Crystal, Space group, Case, Theory, Remark, Result
RbNbCl₆, R3̄, -, DFT (r2SCAN), -, ΔH_f -1.74 eV/atom
Sc₃Co₂Pd, P4/mmm, "Al dopant on a Co site (Al(Co)), 1/8 substitution", DFT (PBEsol), doubtful, net spin magnetization integrated over the cell 2.702 μ_B
NiTa2O6, P42/mnm, "(001) surface, 9.0 Å film", HSEsol, -, E_vac − E_VBM 8.31 eV
Th₂Al₂C₃, Pnnm, "Zr dopant on a Th site (Zr(Th)), 1/8 substitution", hybrid DFT (HSE06), doubtful: it includes the strain energy of another functional's geometry, substitution energy 0.48 eV
Zr2TaFe, -, "(110) film, about 9 Å thick", hybrid DFT (HSE06), doubtful, maximum site-projected spin moment 2.347 μ_B
Mg2ScCu, I4/mmm, "(100) surface, 4.5 Å film", hybrid DFT (HSE06), doubtful: it includes the strain energy of another functional's geometry, surface energy γ 1.04 J m-2
Nb₂AsP, C2, -, DFT (PBEsol), -, incompressibility 190 GPa
In5Ga3Se4S4, P1, "neutral S-on-Se antisite (site 3 of 4), 32-atom cell", r2SCAN+D3(BJ)-ATM, -, calculated widest band gap in the vicinity of the Fermi level 1.211 eV; calculated occupied-unoccupied gap 1.211 eV
Ti2CoIr3, Pmn21, -, MACE-MPA-0 (machine-learned potential), -, V/N 14.1 Å^3/atom
SrCoSi, P4/nmm, "(100) surface, 3.9 Å thick film", mBEEF, -, electron work function 3.97 eV
TaAg₂Cu, P4/mmm, -, DFT (r2SCAN), -, density of states within about 0.4 eV of the Fermi energy 0.501 states/eV per atom
Mg₂Y₃In, P3̄m1, "(112̄0) surface, 10.6 Å thick film", DFT (PBEsol), -, density of states within about 0.2 eV of the Fermi energy 1.146 states/eV per atom